Calculated properties

inward diffusion of S at the Si-terminated ZrSi2(021) surface, axes c < a < b, 1.6 S atoms/nm², from its most stable site up to 2.58 Å deep to that 2.58 to 5.16 Å deep; BEEF-vdW on rescaled rev-vdW-DF2 geometries (remark: not checked against measurements; metastable, as a structure with a displaced host atom lies over 1 eV lower; a lower route may have been missed; the saddle leads to a state with a displaced host atom; not the effective barrier, as the route passes a lower minimum that would trap the atom); ETS − EIS without zero-point energy: 1.85 eV